Simulation summary

Q: What does r²SCAN give for Mg5Au3In (space group P63/mcm)?
A: The PDOS(E_F) of gold 5d orbitals per eV per atom of Au is 0.033, the PDOS(E_F) of indium 5s orbitals per eV per atom of In is 0.089 and the PDOS(E_F) of indium 5p orbitals per eV per atom of In is 0.26.

Q: What does r²SCAN give for trigonal Ca2(CN2)F2 (space group P-3m1)?
A: The average volume of calcium atoms by Bader partitioning is 11.9 Å3, the average volume of carbon atoms by Bader partitioning is 7.7 Å3, the average volume of nitrogen atoms by Bader partitioning is 19.2 Å3 and the average volume of fluorine atoms by Bader partitioning is 14.4 Å3.